Simulation summary

## hydroxylated α-cristobalite SiO$_{2}$(101) (single silanols, 4.9 OH/nm²), band of the bend of OH bonded to Si (mixed with the Si-O stretch of OH bonded to Si; 6 modes per cell) at the reacting site after the step O-H* + MoOCl4 → O-MoOCl3* + HCl, 1.6 nm² supercell
GGA-PBEsol results
remark: such values missed their lab check in r2SCAN+rVV10; the product may have lower forms
harmonic wavenumber (intensity-weighted mean): 888 cm-1